Computed values

* HfZr3Sn2N2 (space group No. 156), neutral nitrogen monovacancy (next to 3 Hf and 3 Zr), 32-atom cell, from the pure elements: OFR2 (remark: doubtful: it includes the strain energy of another functional's geometry) formation energy 3.89 eV
* Ti2ZrMoC4 (space group No. 160), neutral carbon monovacancy (next to 3 Mo and 3 Ti), 32-atom cell: r2SCAN mean outward shift of the defect site's first shell of neighbours 0.101 Å, largest shift of a host atom 0.122 Å
* La2Au3ZnGa4 (space group P-4m2): PBEsol density of states within about 0.4 eV of the Fermi level 0.479 states/eV per atom
* BaMg2Au, thin film exposing the (001) face, about 13 Å thick (on the ordered crystal's own axes), with Li for the outermost Mg: r2SCAN work function 2.76 eV
* Co2Ge, (100) film, about 7 Å thick: HISS density of states within about 0.2 eV of the Fermi level 0.247 states/eV per atom, spin polarisation near the Fermi level 28.84 %, largest spin moment on one atom 1.889 μB
* HfTi4C5 (space group I4/mmm), (110) surface, 6.6 Å film: r²SCAN+rVV10 work function 4.28 eV
* orthorhombic KNbO3, cesium at the potassium position, 1 in 6: r²SCAN+rVV10 substitution energy 1.28 eV
* MgAu6 (space group P4/mmm), neutral Au vacancy (12-fold site), 28-atom cell, Mg-rich: MS1 (remark: doubtful: it includes the strain energy of another functional's geometry) formation energy 0.33 eV
* LaZrTaN3 (space group P21/m), P substituting for N (4-fold site), 1 in 12: r2SCAN density of states within about 0.4 eV of the Fermi level 0.302 states/eV per atom
* Sr2CuO3 (space group No. 71), aluminum at the copper position, 1 in 5: HSE06 substitution energy -4.09 eV
* Y3Au5 (space group No. 189), (10-10) slab, 18.9 Å film: HSE06 (remark: doubtful: it includes the strain energy of another functional's geometry) surface energy 1.26 J/m²
* MgLa2GeO6 (space group R-3), Ni substituting for Ge, 1 in 4: HSE06 (remark: doubtful) calculated widest gap near the Fermi level 3.509 eV